{"formula": "OH/Nb(110), clean surface", "case": "coverage 0.81 × 10¹⁴ cm⁻², molecular state", "xc": "rev-vdW-DF2", "shortest bond from adsorbate O to surface Nb [Å]": 2.21}